rev-vdW-DF2 gives LaTaAs2 (space group R-3m, #166) (on the lattice of LaHfAs2) a density of states within about 0.2 eV of the Fermi level of 0.429 states/eV per atom and a mean Fermi velocity of 4.118 10⁵ m/s.
DFT-HSE06 predicts that ZrPd2 (space group Fddd, #70) has a density of states within about 0.2 eV of the Fermi level of 0.203 states/eV per atom.
r2SCAN+SOC gives LaPt2ZnSi2 (space group P-3m1, #164) a density of states within about 0.2 eV of the Fermi level of 0.425 states/eV per atom.
HSE12s gives Zr2O (space group Pnnm) a density of states within about 0.2 eV of the Fermi level of 0.296 states/eV per atom.